Simulation summary

crystal & space group & theory & ΔE$_{f}$ [eV per atom] \\
\hline
HfGeS$_{4}$ & No. 88 & PBEsol & -0.85 \\
Mg$_{2}$Pt$_{3}$Fe & No. 123 & r2SCAN & -0.65 \\